First-principles data

Task: estimate the PBEsol result for NaLiTiF6 [P312].
Answer: E_f -3.22 eV per atom

Q: What does PET-OMat-S (machine-learned potential) give for Cd3SSe3TeZn2 [Cm, monoclinic]?
A: The E_f is -0.60 eV per atom.

Task: estimate the r2SCAN+rVV10 result for AsBi2Ru6SbTi4 [Cm, monoclinic] (remark: doubtful: it includes the strain energy of another functional's geometry).
Answer: E_f -0.42 eV per atom

Task: estimate the MACE-MPA-0 (machine-learned potential) result for Al5AuRu4 [P4/mmm, tetragonal].
Answer: E_f -0.65 eV per atom

Task: estimate the vdW-DF-cx result for CrBr2 [P42/mnm] (remark: doubtful: it includes the strain energy of another functional's geometry).
Answer: E_f -0.86 eV per atom
When CrBr2 (monoclinic, C2/m) is measured, the formation enthalpy is -302.1 kJ/mol (298 K).

Q: What does PBEsol give for Cs2Ca2H2Cl3F [Fmmm]?
A: The E_f is -1.88 eV per atom.

Task: estimate the PET-MAD-S 1.6 (machine-learned potential) result for scheelite F4LiLu.
Answer: E_f -4.04 eV per atom

Task: estimate the r2SCAN result for CuIrSrZn [R3m, rhombohedral].
Answer: E_f -0.25 eV per atom

Q: What does r2SCAN give for AlC2HfTa2 [P63/mmc, hexagonal]?
A: The E_f is -0.80 eV per atom.

Task: estimate the SevenNet-l3i5 (machine-learned potential) result for HfLa2MgO6 [R-3, rhombohedral].
Answer: E_f -3.35 eV per atom

Task: estimate the HSE06 result for Mo3N4Nb [P3m1, trigonal].
Answer: E_f -0.57 eV per atom

Q: What does PET-OMAD-S (machine-learned potential) give for BiLa7N2Sb2 [I4/mmm, tetragonal]?
A: The E_f is -1.07 eV per atom.

Q: What does MACE-MPA-0 (machine-learned potential) give for Hf2PdPt11Sc2 [I4/mmm, tetragonal]?
A: The E_f is -1.09 eV per atom.

Task: estimate the r2SCAN result for BGa2P3 [Cm, monoclinic].
Answer: E_f -0.34 eV per atom

Task: estimate the r2SCAN result for Cr2Mn3Ti3 [R-3m, rhombohedral].
Answer: E_f 0.09 eV per atom

Q: What does PBEsol give for CoNi4Pt2 [C2/m, monoclinic]?
A: The E_f is -0.02 eV per atom.

Task: estimate the rev-vdW-DF2 result for Pt2S6Sn [C2/m, monoclinic].
Answer: E_f -0.51 eV per atom

Q: What does HSE06 give for AlInS2 [Pnma, orthorhombic] (remark: doubtful: it includes the strain energy of another functional's geometry)?
A: The E_f is -0.82 eV per atom.

Q: What does HSE06 give for Pb3SSe4Sn2 [I4/mmm, tetragonal] (remark: doubtful: it includes the strain energy of another functional's geometry)?
A: The E_f is -0.51 eV per atom.

Q: What does SG4 give for La2Sn2Sr [P4/mbm, tetragonal] (remark: doubtful: it includes the strain energy of another functional's geometry)?
A: The E_f is -0.70 eV per atom.

Task: estimate the r2SCAN result for In2SbTe [P4/mmm, tetragonal].
Answer: E_f -0.25 eV per atom

Q: What does r2SCAN+SOC give for IrNb2Rh [P4/mmm, tetragonal]?
A: The E_f is -0.53 eV per atom.

Task: estimate the PBEsol+D3(BJ) result for Na2TlPO4 [I-42m] (remark: doubtful: it includes the strain energy of another functional's geometry).
Answer: E_f -2.03 eV per atom

Task: estimate the SevenNet-l3i5 (machine-learned potential) result for CdKO2Rb [I4mm, tetragonal].
Answer: E_f -1.09 eV per atom